Simulation summary

## L12 LuAl3 [Pm-3m]
r2SCAN with spin–orbit coupling results
remark: not checked against measurements
areal ballistic conductance for transport normal to the (001) plane: 0.572 ×10¹⁵ S/m²
areal ballistic conductance for transport normal to the (110) plane: 0.566 ×10¹⁵ S/m²
areal ballistic conductance for transport normal to the (111) plane: 0.541 ×10¹⁵ S/m²
mean ballistic G/A, averaged over all planes: 0.563 ×10¹⁵ S/m²

## hexagonal TlMgY [P-62m], crystal structure from r2SCAN
PBEsol results
areal ballistic conductance for transport normal to the (0001) plane: 0.102 ×10¹⁵ S/m²
areal ballistic conductance for transport normal to the (10-10) plane: 0.0536 ×10¹⁵ S/m²
areal ballistic conductance for transport normal to the (11-20) plane: 0.0533 ×10¹⁵ S/m²
areal ballistic conductance for transport normal to the (10-11) plane: 0.0914 ×10¹⁵ S/m²

## BaPtIn2 [Cmcm], r2SCAN structure, axes a < c < b
r²SCAN results
areal ballistic conductance for transport normal to the (001) plane: 0.368 ×10¹⁵ S/m²
areal ballistic conductance for transport normal to the (100) plane: 0.349 ×10¹⁵ S/m²
areal ballistic conductance for transport normal to the (010) plane: 0.308 ×10¹⁵ S/m²
areal ballistic conductance for transport normal to the (110) plane: 0.340 ×10¹⁵ S/m²
areal ballistic conductance for transport normal to the (101) plane: 0.345 ×10¹⁵ S/m²
areal ballistic conductance for transport normal to the (011) plane: 0.370 ×10¹⁵ S/m²

## Y3Cu4Sn4 [Immm], r2SCAN structure, axes a < b < c
r²SCAN results
areal ballistic conductance for transport normal to the (001) plane: 0.171 ×10¹⁵ S/m²
areal ballistic conductance for transport normal to the (100) plane: 0.264 ×10¹⁵ S/m²
areal ballistic conductance for transport normal to the (010) plane: 0.198 ×10¹⁵ S/m²
areal ballistic conductance for transport normal to the (110) plane: 0.263 ×10¹⁵ S/m²
areal ballistic conductance for transport normal to the (101) plane: 0.261 ×10¹⁵ S/m²
areal ballistic conductance for transport normal to the (011) plane: 0.201 ×10¹⁵ S/m²

## T′-PdLa2O4 [I4/mmm], crystal structure from r2SCAN
r²SCAN results
remark: it has a gap, or nearly one, in some functional, so may be no metal
areal ballistic conductance for transport normal to the (001) plane: 0.00848 ×10¹⁵ S/m²
areal ballistic conductance for transport normal to the (100) plane: 0.206 ×10¹⁵ S/m²
areal ballistic conductance for transport normal to the (110) plane: 0.219 ×10¹⁵ S/m²
areal ballistic conductance for transport normal to the (101) plane: 0.196 ×10¹⁵ S/m²
areal ballistic conductance for transport normal to the (111) plane: 0.214 ×10¹⁵ S/m²

## tetragonal Ni2SrP2 [I4/mmm], crystal structure from r2SCAN
PBEsol results
areal ballistic conductance for transport normal to the (001) plane: 0.419 ×10¹⁵ S/m²
areal ballistic conductance for transport normal to the (100) plane: 0.823 ×10¹⁵ S/m²
areal ballistic conductance for transport normal to the (110) plane: 0.813 ×10¹⁵ S/m²
areal ballistic conductance for transport normal to the (101) plane: 0.801 ×10¹⁵ S/m²
areal ballistic conductance for transport normal to the (111) plane: 0.802 ×10¹⁵ S/m²

## orthorhombic NiLaSi2 [Cmcm], r2SCAN-relaxed structure, c < a < b
r²SCAN results
areal ballistic conductance for transport normal to the (111) plane: 0.533 ×10¹⁵ S/m²

## orthorhombic Sn2IrCa [Cmcm], relaxed using the r2SCAN functional, a the shortest axis and b the longest
HSE06 results
areal ballistic conductance for transport normal to the (001) plane: 0.365 ×10¹⁵ S/m²
areal ballistic conductance for transport normal to the (100) plane: 0.438 ×10¹⁵ S/m²
areal ballistic conductance for transport normal to the (010) plane: 0.276 ×10¹⁵ S/m²
areal ballistic conductance for transport normal to the (110) plane: 0.421 ×10¹⁵ S/m²
areal ballistic conductance for transport normal to the (101) plane: 0.425 ×10¹⁵ S/m²
areal ballistic conductance for transport normal to the (011) plane: 0.350 ×10¹⁵ S/m²

## rhombohedral Be3Ta [R-3m], crystal structure from r2SCAN
LAK results
areal ballistic conductance for transport normal to the (0001) plane: 0.378 ×10¹⁵ S/m²
areal ballistic conductance for transport normal to the (10-10) plane: 0.427 ×10¹⁵ S/m²
areal ballistic conductance for transport normal to the (11-20) plane: 0.420 ×10¹⁵ S/m²
areal ballistic conductance for transport normal to the (10-11) plane: 0.425 ×10¹⁵ S/m²

## TlCu2Te2 [I4/mmm], r2SCAN structure
PBEsol results
areal ballistic conductance for transport normal to the (001) plane: 0.135 ×10¹⁵ S/m²
areal ballistic conductance for transport normal to the (100) plane: 0.352 ×10¹⁵ S/m²
areal ballistic conductance for transport normal to the (110) plane: 0.374 ×10¹⁵ S/m²
areal ballistic conductance for transport normal to the (101) plane: 0.343 ×10¹⁵ S/m²
areal ballistic conductance for transport normal to the (111) plane: 0.369 ×10¹⁵ S/m²

## CrB-type NbB [Cmcm]
r2SCAN (VASP) results
remark: not checked against measurements
areal ballistic conductance for transport normal to the (111) plane: 0.494 ×10¹⁵ S/m²
mean ballistic G/A, averaged over all planes: 0.523 ×10¹⁵ S/m²

## orthorhombic PdTiGe [Pnma], geometry optimized at the r²SCAN level, axis convention b < a < c
r²SCAN results
remark: its Fermi surface is small, so slight doping could change this greatly
areal ballistic conductance for transport normal to the (001) plane: 0.0457 ×10¹⁵ S/m²
areal ballistic conductance for transport normal to the (100) plane: 0.0412 ×10¹⁵ S/m²
areal ballistic conductance for transport normal to the (010) plane: 0.0534 ×10¹⁵ S/m²
areal ballistic conductance for transport normal to the (110) plane: 0.0517 ×10¹⁵ S/m²
areal ballistic conductance for transport normal to the (101) plane: 0.0428 ×10¹⁵ S/m²
areal ballistic conductance for transport normal to the (011) plane: 0.0519 ×10¹⁵ S/m²

## Sr3Hg2 [P4/mbm], r2SCAN structure
HSE06 results
remark: a lower, magnetic state may exist
areal ballistic conductance for transport normal to the (001) plane: 0.358 ×10¹⁵ S/m²
areal ballistic conductance for transport normal to the (100) plane: 0.274 ×10¹⁵ S/m²
areal ballistic conductance for transport normal to the (110) plane: 0.296 ×10¹⁵ S/m²
areal ballistic conductance for transport normal to the (101) plane: 0.367 ×10¹⁵ S/m²
areal ballistic conductance for transport normal to the (111) plane: 0.372 ×10¹⁵ S/m²

## eta-Zn2Mg [P63/mmc], crystal structure from r2SCAN
r²SCAN results
areal ballistic conductance for transport normal to the (0001) plane: 0.428 ×10¹⁵ S/m²
areal ballistic conductance for transport normal to the (10-10) plane: 0.456 ×10¹⁵ S/m²
areal ballistic conductance for transport normal to the (11-20) plane: 0.467 ×10¹⁵ S/m²
areal ballistic conductance for transport normal to the (10-11) plane: 0.466 ×10¹⁵ S/m²

## CaBe2Ge2-type Ir2YSi2, crystal structure from r2SCAN
r²SCAN results
areal ballistic conductance for transport normal to the (001) plane: 0.235 ×10¹⁵ S/m²
areal ballistic conductance for transport normal to the (100) plane: 0.565 ×10¹⁵ S/m²
areal ballistic conductance for transport normal to the (110) plane: 0.560 ×10¹⁵ S/m²
areal ballistic conductance for transport normal to the (101) plane: 0.538 ×10¹⁵ S/m²
areal ballistic conductance for transport normal to the (111) plane: 0.543 ×10¹⁵ S/m²

## HfBeSi [P63/mmc], r2SCAN structure
r2SCAN with spin–orbit coupling results
areal ballistic conductance for transport normal to the (0001) plane: 0.131 ×10¹⁵ S/m²
areal ballistic conductance for transport normal to the (10-10) plane: 0.114 ×10¹⁵ S/m²
areal ballistic conductance for transport normal to the (11-20) plane: 0.113 ×10¹⁵ S/m²
areal ballistic conductance for transport normal to the (10-11) plane: 0.119 ×10¹⁵ S/m²

## orthorhombic La2Li2Si3 [Cmcm], relaxed using the r2SCAN functional, a the shortest axis and b the longest
PBEsol results
areal ballistic conductance for transport normal to the (001) plane: 0.114 ×10¹⁵ S/m²
areal ballistic conductance for transport normal to the (100) plane: 0.115 ×10¹⁵ S/m²
areal ballistic conductance for transport normal to the (010) plane: 0.0679 ×10¹⁵ S/m²
areal ballistic conductance for transport normal to the (110) plane: 0.115 ×10¹⁵ S/m²
areal ballistic conductance for transport normal to the (101) plane: 0.116 ×10¹⁵ S/m²
areal ballistic conductance for transport normal to the (011) plane: 0.110 ×10¹⁵ S/m²

## MoAl12 [Im-3], r2SCAN structure
r2SCAN with spin–orbit coupling results
areal ballistic conductance for transport normal to the (001) plane: 0.333 ×10¹⁵ S/m²
areal ballistic conductance for transport normal to the (110) plane: 0.347 ×10¹⁵ S/m²
areal ballistic conductance for transport normal to the (111) plane: 0.343 ×10¹⁵ S/m²

## hexagonal Os [P63/mmc], crystal structure from r2SCAN
PBEsol results
areal ballistic conductance for transport normal to the (0001) plane: 1.44 ×10¹⁵ S/m²
areal ballistic conductance for transport normal to the (10-10) plane: 1.13 ×10¹⁵ S/m²
areal ballistic conductance for transport normal to the (11-20) plane: 1.18 ×10¹⁵ S/m²
areal ballistic conductance for transport normal to the (10-11) plane: 1.34 ×10¹⁵ S/m²

## MnP-type PtGe [Pnma], geometry optimized at the r²SCAN level, axis convention b < a < c
HSE06 results
areal ballistic conductance for transport normal to the (001) plane: 0.376 ×10¹⁵ S/m²
areal ballistic conductance for transport normal to the (100) plane: 0.396 ×10¹⁵ S/m²
areal ballistic conductance for transport normal to the (010) plane: 0.435 ×10¹⁵ S/m²
areal ballistic conductance for transport normal to the (110) plane: 0.438 ×10¹⁵ S/m²
areal ballistic conductance for transport normal to the (101) plane: 0.409 ×10¹⁵ S/m²
areal ballistic conductance for transport normal to the (011) plane: 0.429 ×10¹⁵ S/m²

## pyrite-type OsO2, crystal structure from r2SCAN
LAK results
areal ballistic conductance for transport normal to the (001) plane: 0.505 ×10¹⁵ S/m²
areal ballistic conductance for transport normal to the (110) plane: 0.499 ×10¹⁵ S/m²
areal ballistic conductance for transport normal to the (111) plane: 0.497 ×10¹⁵ S/m²

## B2 AuMg [Pm-3m]
TASK results
remark: not checked against measurements
areal ballistic conductance for transport normal to the (001) plane: 0.811 ×10¹⁵ S/m²
areal ballistic conductance for transport normal to the (110) plane: 0.854 ×10¹⁵ S/m²
areal ballistic conductance for transport normal to the (111) plane: 0.902 ×10¹⁵ S/m²
mean ballistic G/A, averaged over all planes: 0.854 ×10¹⁵ S/m²

## hexagonal PbPdY [P-62m], crystal structure from r2SCAN
PBEsol results
areal ballistic conductance for transport normal to the (0001) plane: 0.434 ×10¹⁵ S/m²
areal ballistic conductance for transport normal to the (10-10) plane: 0.166 ×10¹⁵ S/m²
areal ballistic conductance for transport normal to the (11-20) plane: 0.163 ×10¹⁵ S/m²
areal ballistic conductance for transport normal to the (10-11) plane: 0.390 ×10¹⁵ S/m²

## RhPb [P6/mmm]
HSE06 results
remark: not checked against measurements; the lattice has imaginary phonons at 295 K in one or more functionals
areal ballistic conductance for transport normal to the (0001) plane: 0.815 ×10¹⁵ S/m²
areal ballistic conductance for transport normal to the (10-10) plane: 0.229 ×10¹⁵ S/m²
areal ballistic conductance for transport normal to the (11-20) plane: 0.233 ×10¹⁵ S/m²
areal ballistic conductance for transport normal to the (10-11) plane: 0.617 ×10¹⁵ S/m²
mean ballistic G/A, averaged over all planes: 0.465 ×10¹⁵ S/m²

## Zr3Al [Pm-3m], r2SCAN structure
LAK results
areal ballistic conductance for transport normal to the (001) plane: 0.523 ×10¹⁵ S/m²
areal ballistic conductance for transport normal to the (110) plane: 0.521 ×10¹⁵ S/m²
areal ballistic conductance for transport normal to the (111) plane: 0.505 ×10¹⁵ S/m²

## hexagonal SnAuLa [P63mc], crystal structure from r2SCAN
HSE06 results
remark: its Fermi surface is small, so slight doping could change this greatly
areal ballistic conductance for transport normal to the (0001) plane: 0.0232 ×10¹⁵ S/m²
areal ballistic conductance for transport normal to the (10-10) plane: 0.0367 ×10¹⁵ S/m²
areal ballistic conductance for transport normal to the (11-20) plane: 0.0368 ×10¹⁵ S/m²
areal ballistic conductance for transport normal to the (10-11) plane: 0.0344 ×10¹⁵ S/m²

## SrCd2Ge2 [I4/mmm], r2SCAN structure
PBEsol results
areal ballistic conductance for transport normal to the (001) plane: 0.522 ×10¹⁵ S/m²
areal ballistic conductance for transport normal to the (100) plane: 0.351 ×10¹⁵ S/m²
areal ballistic conductance for transport normal to the (110) plane: 0.359 ×10¹⁵ S/m²
areal ballistic conductance for transport normal to the (101) plane: 0.380 ×10¹⁵ S/m²
areal ballistic conductance for transport normal to the (111) plane: 0.373 ×10¹⁵ S/m²

## orthorhombic Rh2Y3Si3 [Cmcm], r2SCAN-optimized geometry with lattice parameters a < b < c
r²SCAN results
areal ballistic conductance for transport normal to the (111) plane: 0.318 ×10¹⁵ S/m²

## Ba2Mg17 [R-3m], r2SCAN structure
LAK results
areal ballistic conductance for transport normal to the (0001) plane: 0.371 ×10¹⁵ S/m²
areal ballistic conductance for transport normal to the (10-10) plane: 0.326 ×10¹⁵ S/m²
areal ballistic conductance for transport normal to the (11-20) plane: 0.324 ×10¹⁵ S/m²
areal ballistic conductance for transport normal to the (10-11) plane: 0.337 ×10¹⁵ S/m²

## Ag3Sb [Pmmn], r2SCAN structure, axes a < c < b
LAK results
areal ballistic conductance for transport normal to the (001) plane: 0.143 ×10¹⁵ S/m²
areal ballistic conductance for transport normal to the (100) plane: 0.193 ×10¹⁵ S/m²
areal ballistic conductance for transport normal to the (010) plane: 0.153 ×10¹⁵ S/m²
areal ballistic conductance for transport normal to the (110) plane: 0.186 ×10¹⁵ S/m²
areal ballistic conductance for transport normal to the (101) plane: 0.180 ×10¹⁵ S/m²
areal ballistic conductance for transport normal to the (011) plane: 0.155 ×10¹⁵ S/m²

## orthorhombic Ti6Ge5 [Ibam], r2SCAN-relaxed structure, c < a < b
LAK results
areal ballistic conductance for transport normal to the (001) plane: 0.442 ×10¹⁵ S/m²
areal ballistic conductance for transport normal to the (100) plane: 0.307 ×10¹⁵ S/m²
areal ballistic conductance for transport normal to the (010) plane: 0.213 ×10¹⁵ S/m²
areal ballistic conductance for transport normal to the (110) plane: 0.297 ×10¹⁵ S/m²
areal ballistic conductance for transport normal to the (101) plane: 0.414 ×10¹⁵ S/m²
areal ballistic conductance for transport normal to the (011) plane: 0.432 ×10¹⁵ S/m²

## tetragonal GaPt3 [I4/mcm], crystal structure from r2SCAN
r2SCAN with spin–orbit coupling results
remark: the lattice has imaginary phonons at 295 K in one or more functionals
areal ballistic conductance for transport normal to the (001) plane: 0.475 ×10¹⁵ S/m²
areal ballistic conductance for transport normal to the (100) plane: 0.547 ×10¹⁵ S/m²
areal ballistic conductance for transport normal to the (110) plane: 0.573 ×10¹⁵ S/m²
areal ballistic conductance for transport normal to the (101) plane: 0.540 ×10¹⁵ S/m²
areal ballistic conductance for transport normal to the (111) plane: 0.562 ×10¹⁵ S/m²